Calculated properties

According to r2SCAN meta-GGA, TaPd2Ga (P4/mmm, tetragonal) has a density of states N(E) averaged over approximately E_F ± 0.2 eV of 0.593 states/eV per atom, a Fermi-surface average of v_F of 5.348 10⁵ m/s, a Drude plasma energy ħω_p averaged over directions of 6.086 eV, an intraband plasma energy for polarisation parallel to the basal plane of 6.378 eV, a product of resistivity and electron mean free path, averaged over directions of 8.902 10⁻¹⁶ Ω m² and a ρ_0λ within the basal plane of 7.854 10⁻¹⁶ Ω m².
At the TASK level, Hf3S2Se3Te (P3m1, trigonal) (-0.8% biaxial strain parallel to (0001)) shows a density of states N(E) averaged over approximately E_F ± 0.2 eV of 0.113 states/eV per atom.
According to r2SCAN+SOC, ordered Si0.5Ge0.125Sn0.375 (P2, monoclinic) (uniaxial strain ∥ [001]: -1.2%) has a density of states N(E) averaged over approximately E_F ± 0.2 eV of 0.016 states/eV per atom, an E_strained − E_unstrained of 0.971 meV atom⁻¹ and a σ (uniaxial, tension positive) of -0.995 GPa.
According to DFT (PBEsol), ZrPd3Au2 (Cmmm) (+1% biaxial strain in the (001) plane) has a density of states N(E) averaged over approximately E_F ± 0.2 eV of 0.350 states/eV per atom, an E_strained − E_unstrained of 2.097 meV atom⁻¹ and a direction-averaged in-plane stress σ_ip (positive for tension) of 2.055 GPa.
According to r2SCAN meta-GGA, W4Rh (I4/mmm, tetragonal) has a density of states N(E) averaged over approximately E_F ± 0.2 eV of 1.260 states/eV per atom, a Drude plasma energy ħω_p averaged over directions of 5.031 eV, an intraband plasma energy for polarisation parallel to the basal plane of 5.231 eV, a c-axis Drude plasma frequency of 4.606 eV, a product of resistivity and electron mean free path, averaged over directions of 7.700 10⁻¹⁶ Ω m² and a ρ_0λ within the basal plane of 6.834 10⁻¹⁶ Ω m².
According to HSEsol, ScHfTi2P2 (I4mm) has a density of states N(E) averaged over approximately E_F ± 0.2 eV of 0.458 states/eV per atom.
According to vdW-DF-C09, LiBa2TiO6 (Fm-3m) (remark: doubtful: a missing or small moment may come from starting with too little spin, or none) has a density of states N(E) averaged over approximately E_F ± 0.2 eV of 1.372 states/eV per atom and a highest spin moment of any atom of 0.000 Bohr magnetons.
At the BEEF-vdW level, Nb3Rh (Fm-3m) shows a density of states N(E) averaged over approximately E_F ± 0.2 eV of 0.695 states/eV per atom and a Fermi-surface average of v_F of 3.616 10⁵ m/s.
At the r2SCAN-L level, HfAu2In (P4/mmm, tetragonal) shows a density of states N(E) averaged over approximately E_F ± 0.2 eV of 0.653 states/eV per atom and a Fermi-surface average of v_F of 4.973 10⁵ m/s.
At the r2SCAN+rVV10 level, Sn2SSeTe2 (Pm, monoclinic) shows a density of states N(E) averaged over approximately E_F ± 0.2 eV of 0.201 states/eV per atom.
At the HSE06 hybrid DFT level, Hf4N3 (I4/mmm) shows a density of states N(E) averaged over approximately E_F ± 0.2 eV of 0.331 states/eV per atom.
At the DFT-LDA level, CoPd7 (Fm-3m, cubic) shows a density of states N(E) averaged over approximately E_F ± 0.2 eV of 1.686 states/eV per atom, a degree of spin polarisation around E_F of -36.99 % and a highest spin moment of any atom of 2.047 Bohr magnetons.
At the HSE06 hybrid DFT level, NbRh3Ga2 (P4/mmm, tetragonal) (with the lattice vectors of VRh3Ga2) shows a density of states N(E) averaged over approximately E_F ± 0.2 eV of 0.252 states/eV per atom.
According to HSE06 hybrid DFT, ordered Hf0.75Ti0.25N (Cmmm, orthorhombic) has a density of states N(E) averaged over approximately E_F ± 0.2 eV of 0.268 states/eV per atom.
According to WC, Ta4GaZnC2 (P-6m2, hexagonal) has a density of states N(E) averaged over approximately E_F ± 0.2 eV of 0.357 states/eV per atom.
At the DFT (PBEsol) level, Sc3MgO (Pm-3m) (on the lattice of Sc3ZnO) shows a density of states N(E) averaged over approximately E_F ± 0.2 eV of 0.563 states/eV per atom, a Drude plasma energy ħω_p averaged over directions of 3.075 eV and a product of resistivity and electron mean free path, averaged over directions of 19.08 10⁻¹⁶ Ω m².